Simulation summary

Q: What does r2SCAN+rVV10 give for Yb3Cu3(TeO3)4Cl6 (space group P2/c)?
A: The calculated band gap is 0.00 eV.

Task: estimate the r²SCAN result for Ba2MgAg3In4 (space group P-4m2).
Answer: shear modulus 15.6 GPa, Young's modulus 41.9 GPa, Poisson ratio 0.35, density 6.53 g/cm³, hydrostatic bulk modulus 45.0 GPa and universal anisotropy index 0.69

Task: estimate the r²SCAN result for RbSbO2 (space group C2/c).
Answer: electron density of states mass 1.1 m_e, effective density of conduction states at 300 K 2.8e+19 per cm³, distance to the next conduction band 1.44 eV, hole mass 2.9 m_e, hole density of states mass 7.0 m_e and effective density of valence states at 300 K 4.7e+20 per cm³

Q: What does r²SCAN give for tetragonal As3GeLa2Ni4 (space group No. 115)?
A: The absorption of a small sphere in water (400 to 700 nm) is 17 μm²/μm³ and the absorption of a small sphere in water (700 to 1350 nm) is 8.0 μm²/μm³.

Q: What does HSE give for monoclinic C7H6ClN5Zn (space group No. 14)?
A: The calculated band gap is 5.21 eV.

Q: What does r2SCAN+U give for rhombohedral CuIrNi2O6 (space group No. 146)?
A: The formation energy is -0.96 eV/atom.

Q: What does r2SCAN+U give for orthorhombic CsNpO6U (space group No. 74)?
A: The electrons per atom (filled shells, Np 6d) is 1.5, the band centre from the valence band top (filled shells, Np 6d) is -3.88 eV, the electrons per atom (filled shells, Np 5f) is 3.6, the band centre from the valence band top (filled shells, Np 5f) is -1.60 eV, the electrons per atom (filled shells, O 2p) is 4.6 and the band centre from the valence band top (filled shells, O 2p) is -2.88 eV.

Q: What does r²SCAN give for Rb2PtNpO6 (space group I4/mmm)?
A: The volume is 16.9 Å³/atom.